Calculated properties

rhombohedral BiSbSeTe2 (R3m, no. 160) by HSE06 (remark: doubtful: the step to a band edge, which was taken from another method's bands, may not hold here) => calculated bandgap 0.20 eV
orthorhombic SrSnO3 (Pnma), (001) surface, 8.7 Å film by HSE06@PBE => calculated bandgap 2.60 eV [experimental value: SrSnO3 (Pnma): optical gap = 3.88 eV (298 K, direct allowed, undoped sample, UV-visible absorption)]